Computed values

| crystal | space group | functional | result |
|---|---|---|---|
| SrZn2O3 | #71 | r2SCAN | mean high-frequency relative permittivity 4.145; orientationally averaged refractive index in the long-wavelength limit 2.036 |
| ZrRhAs | F-43m | PBEsol | mean high-frequency relative permittivity 16.78; orientationally averaged refractive index in the long-wavelength limit 4.096; birefringence (ne − no) 0.000 |
| BaMgTe2 | #8 | r2SCAN | mean high-frequency relative permittivity 6.618; orientationally averaged refractive index in the long-wavelength limit 2.573 |
| sodium lanthanum sulfide | #166 | r2SCAN | mean high-frequency relative permittivity 4.748; orientationally averaged refractive index in the long-wavelength limit 2.179; birefringence (ne − no) -0.253 |